crystal  space group  system  functional  remark  result
AlMgB4  P6/mmm  Sn dopant on an Al site, 1/4 substitution  PBEsol  doubtful  substitution energy E_sub 3.42 eV
PtZn3  C2/m  neutral Pt-on-Zn antisite (site 3 of 3), 32-atom cell, Pt-rich  r2SCAN  -  formation energy E_f -1.12 eV
Ru6NbTi5  Immm  -  PET-MAD-S 1.6 (machine-learned potential)  -  Hill-averaged shear modulus GH 95.99 GPa; Young's modulus (Voigt–Reuss–Hill average) 240.2 GPa; Poisson's ratio νH in the Hill approximation 0.251; longitudinal wave velocity of the polycrystalline aggregate 5.743 km s⁻¹; polycrystalline transverse sound velocity 3.312 km s⁻¹; Debye temperature (elastic) 445.5 K
InGaSTe  P-3m1  sheet, 1 layer  LDA  doubtful  workfunction 5.24 eV
A15 IrMo3  -  Zn dopant on an Ir site, 1/8 substitution  HISS  -  N(E) within ~0.4 eV of EF 0.757 states/eV per atom
Zn7Cu2La3  C2/m  -  r2SCAN+SOC  doubtful: it includes the strain energy of another functional's geometry  formation energy -0.30 eV/atom
(10-10) Cu6Y2Ca surface  P6/mmm  6.3 Å thick  AM05  -  workfunction 3.22 eV
CuInTlCl2Br2  Cmcm  -  PET-OMAD-S (machine-learned potential)  -  Hill-averaged shear modulus GH 10.21 GPa; Young's modulus (Voigt–Reuss–Hill average) 27.62 GPa; ω_max(Γ) of the simulation cell 268.4 cm^-1; Poisson's ratio νH in the Hill approximation 0.352; longitudinal wave velocity of the polycrystalline aggregate 2.789 km s⁻¹; polycrystalline transverse sound velocity 1.333 km s⁻¹